{"formula": "aqueous conversion of [Cu(SO4)(OH)(H2O)3]⁻ (square pyramidal, doublet, ligand bound by 1 sulfuryl O) to [Cu(SO4)(OH)(H2O)2]⁻ (square planar, doublet, ligand bound by 1 sulfuryl O)", "case": "balanced by liquid water; ligand, in any protonation state: sulfate", "xc": "PBE0-D3(BJ)/SMD//B3LYP-D4 with no outer waters", "remark": "not checked against measurements", "standard Gibbs free energy change at 25 °C [kJ mol⁻¹]": 3.9}
{"formula": "a-InGaZnO4 (cooling rate 270 K/ps)", "case": "O atom (bonded to 3 Ga and 1 Zn; to 3 Ga without the defect; 3.78 Å from the defect) at interstitial H (charge -1; as a hydroxyl; nearest metals Zn at 2.1 Å, Ga at 2.3 Å, Ga at 2.5 Å, In at 2.9 Å and In at 3.2 Å)", "xc": "HSE06 on r²SCAN geometries", "remark": "such values missed their lab check; a learned potential made the glass; metals trap two of the electrons, and in HSE06 such forms are almost never as stable as charge +1; includes a lasting rearrangement of the glass", "electric quadrupole coupling constant C_Q of the O-17 nucleus [MHz]": -3.34}
{"formula": "clean α-Al2O3(0001) surface", "case": "reacted GaMe3 (split into CH3Ga (on O) and 2 × CH3 (on Al)), areal coverage of 0.73 per square nanometer", "xc": "r²SCAN on r²SCAN+rVV10 geometries", "remark": "other products may be lower", "ΔVL on adsorption with respect to the adsorbate-free substrate [eV]": 0.48}
{"formula": "gaseous Si(NMe2)(OH)", "case": "name: (dimethylamido)(hydroxo)silicon", "xc": "CCSD(T)//ωB97X-D3(BJ)", "remark": "not checked against measurements", "first vertical ionization energy [eV]": 8.77, "first adiabatic ionization energy [eV]": 8.29}
{"formula": "baddeleyite-type HfO2", "case": "O-site As (As_O), charge +2, spin 1/2, on the O site with 3 Hf at a mean 2.08 Å, about C1 symmetry, nucleus: O with 1 As at 1.91 Å and 3 Hf at 2.19 to 2.21 Å, 1.91 Å from the atom with the most spin", "xc": "DD-PBE0 on HSE06 geometries", "remark": "this charge is never the stable one", "Fermi contact hyperfine coupling a_iso of ¹⁷O [MHz]": -21.4, "electron–nuclear dipolar coupling constant T for ¹⁷O (A∥ = A_iso + 2T) [MHz]": -10.5, "¹⁷O NQCC [MHz]": -4.41, "net unpaired spin inside the atomic Voronoi polyhedron [electrons]": 0.061}
{"formula": "(2,4-dimethylpentadienyl)(ethylcyclopentadienyl)ruthenium adsorbed on amorphous SiO2 with 4.1 Si-CH3 per nm²", "case": "molecular adsorption, coverage 0.69 nm⁻²", "xc": "r²SCAN+rVV10", "remark": "one small patch, and a learned potential made the glass", "distortion energy of the surface on adsorption [eV]": 0.03, "deformation energy of the adsorbate [eV]": 0.02, "interaction energy of the deformed adsorbate and surface [eV]": -0.72, "nonlocal vdW term of the adsorption energy [eV]": -0.54}
{"formula": "removal of one chlorine atom from an isolated RuCl2(CO) molecule to leave RuCl(CO)", "xc": "CCSD(T)//ωB97X-D3(BJ)", "remark": "not checked against measurements; a ground state's spin is unsure", "BDE at 0 K [eV]": 3.33}
{"formula": "reaction [SiO2(OH)2]²⁻ + C2H2O4 ⇌ [Si(C2O4)(OH)4]²⁻ in aqueous solution", "case": "ligand, in any protonation state: oxalate", "xc": "ωB97M-V/C-PCM//B3LYP-D4 with no outer waters", "remark": "not checked against measurements, and ωB97M-V/SMD's mean absolute error on binding constants is 8.1 log units", "log Keq at 25 °C": 27.7}
{"formula": "non-crystalline In-Ga oxide of metal composition In:Ga = 1:1", "case": "O atom (bonded to 1 In and 2 Ga at 1.86 to 2.16 Å), melt-quench model no. 1, without defects", "xc": "r²SCAN with semicore states", "remark": "such values missed their lab check; a learned potential made the glass; the sign means little, as η is near 1", "electric quadrupole coupling constant C_Q of the O-17 nucleus [MHz]": 3.70}
{"formula": "dissociative attachment process e + TiCl2Br → Cl⁻ + TiClBr in the gas phase", "xc": "CCSD(T)//ωB97X-D3(BJ)", "remark": "not checked against measurements", "thermochemical reaction threshold ΔE(0 K) [eV]": 1.01}
{"formula": "elementary step CH3NC(CH3)(O)NCH3* → Me-amd* + O* on Rh(111) (Me-amd = N,N'-dimethylacetamidinate)", "case": "Me-amd: N,N'-dimethylacetamidinate", "xc": "harmonic transition-state theory on RPBE//rev-vdW-DF2", "log10 of the forward rate constant in s⁻¹ at 200 °C": 8.4, "log10 of the forward rate constant in s⁻¹ at 300 °C": 9.3, "log10 of the forward rate constant in s⁻¹ at 400 °C": 9.9, "log10 of the reverse rate constant in s⁻¹ at 300 °C, per site at unit coverages": -4.0}
{"formula": "Al(C2H5)3Cl(a) → Al(C2H5)2Cl(a) + C2H5(a), CoAl(110), Al/Co termination", "xc": "RPBE//rev-vdW-DF2", "remark": "close to its periodic image, so may depend on the cell's size; the barrier may be too low, as DFT didn't follow the whole path", "transition-state energy relative to the adsorbed reactant [eV]": 0.07}
{"formula": "reaction AlCpCl* → AlCl* + (Cp)* on Al/Ni-terminated NiAl(110)", "xc": "rev-vdW-DF2", "remark": "this method puts whole depositions too far uphill", "ΔEr (each adsorbed species calculated separately) [eV]": 0.16}
{"formula": "restructured clean β-Ga2O3(010) after a surface uptake of 7.3 HCl nm⁻²", "case": "surface unit cell of 1.37 nm²", "xc": "r²SCAN+rVV10", "remark": "a rebuilt layer, which a real surface needn't reach", "vacuum potential energy step change from the unmodified surface, relative to the deep-slab potential [eV]": 0.15}
{"formula": "wurtzite GaN", "sg": "P63mc", "case": "vacancy of Ga next to interstitial H, in its lowest form at each charge", "xc": "HSE06 hybrid DFT", "remark": "the spin is unsure; not checked against measurements", "V_rel (q = 0) [Å³]": 3.2, "slope of the defect formation energy versus biaxial strain in the (001) plane (tensile positive) for charge state 0 [meV/%]": -64, "strain derivative of the defect formation energy for uniaxial stress along [100] (tensile strain positive), charge state 0, minimum over defect orientations [meV/%]": -25, "strain derivative of the defect formation energy for uniaxial stress along [100] (tensile strain positive), charge state 0, maximum over defect orientations [meV/%]": -15}
{"formula": "amorphous mixed oxide of indium, gallium and zinc in the atomic proportions 3:1:2", "case": "Zn atom (bonded to 5 O; to 6 O without the defect; 2.54 Å from the defect) at an O vacancy (charge +2; the missing O was bonded to 1 In and 3 Zn; nearest metals Zn at 2.2 Å, In at 2.3 Å, Zn at 2.5 Å, Zn at 2.5 Å and Zn at 3.4 Å)", "xc": "HSE06 on r²SCAN geometries", "remark": "such values missed their lab check; a learned potential made the glass", "⁶⁷Zn quadrupolar coupling constant C_Q [MHz]": 27.5}